Calculated properties

compound; system; theory; distance of the B atom from the lattice site, charge +3 [Å]
tetragonal germania; boron substituting for oxygen; DD-RSH-CAM; 1.75